Simulation summary

| Compound | System | Functional | Remark | Theoretical ΔEg on doping (host-like band edges) [eV] |
|---|---|---|---|---|
| Sb-doped Zn2SnO4 (P4122), 12.5% Sb_Sn, 1.5×10²¹ cm⁻³ | periodic array of neutral dopants, at the undoped r2SCAN lattice, no spin-orbit coupling | r²SCAN | the same calculation in HSE06 missed its lab check | -0.101 |